Calculated properties

Compound	Symmetry	Case	Functional	Calculated bandgap energy [eV]
TaNbW6	Imm2	(010) surface, 11.2 Å film	HSE12s	0.00